Computed values

compound & space group & case & functional & remark & vacuum work function [eV] \\
\hline
Bi2O2Te (100) surface & I4/mmm & thickness t = 5.9 Å & LDA & - & 4.3 \\
Co2Si & Pnma & (100) surface, 4.8 Å film & r²SCAN & doubtful & 4.5 \\